First-principles data

ωB97M-V/SMD//B3LYP-D4 predicts that the aqueous cleavage of the Ge-Cl bond of Ge(OH)3-Cl by HF with H3O⁺ (3 further explicit waters, etchant at 1 mol/L, its parts already together, associative path) (remark: this method missed its lab check) has a Gibbs free energy of the reactant complex relative to the separated reactants at 25 °C of 24.1 kJ/mol.
r2SCAN on HSE06 geometries gives Sc on Si's site next to interstitial O in 4H-SiC (P63mc) (4H polytype, charge +1, spin 1, on the quasi-cubic site of Si, about C1 symmetry) (remark: such values missed their lab check; the ground state is unsure; not corrected for spin contamination) a D_SS of 1495 MHz and a spin-spin ZFS parameter abs(E_SS) of 408 MHz.
binary-encounter-Bethe (BEB) theory on G0W0 levels//ωB97X-D3(BJ) predicts that gaseous InMe2(OPh) (name: dimethyl(phenoxo)indium) (remark: not checked against measurements) has a total electron-impact ionization cross section at 8 eV of 0.0480 Å², a total electron-impact ionization cross section at 10 eV of 0.705 Å², a total electron-impact ionization cross section at 12 eV of 1.98 Å², a total electron-impact ionization cross section at 15 eV of 4.83 Å², a total electron-impact ionization cross section at 20 eV of 10.6 Å² and a total electron-impact ionization cross section at 30 eV of 18.9 Å².
r²SCAN predicts that the strontium fluoride SrF₂ (No. 225) (fluorite-type structure, in shear on (001) along [100], other stresses relaxed) has a change in volume when sheared to 1.4% strain of 0.0 %, a change in volume when sheared to 3.5% strain of 0.0 %, a change in volume when sheared to 7% strain of 0.1 %, a change in volume when sheared to 10.5% strain of 0.3 %, a change in volume when sheared to 14% strain of 0.5 % and a change in volume when sheared to 17.5% strain of 0.8 %.